First-principles data

Q: What does transition-state theory on RPBE with r²SCAN+rVV10's prefactor give for an isolated Mg adatom at the A-type step (square microfacet) of Au(111) (remark: the same calculation in r2SCAN+rVV10 missed its lab check on barriers; the adatom is metastable, as it's lower once it enters or rearranges the surface; only a scale, as the barrier is under 3 kT)?
A: The terrace diffusion hop rate per path at 100 °C is 1.5e+11 s⁻¹, the terrace diffusion hop rate per path at 250 °C is 3.2e+11 s⁻¹ and the terrace diffusion hop rate per path at 400 °C is 4.8e+11 s⁻¹.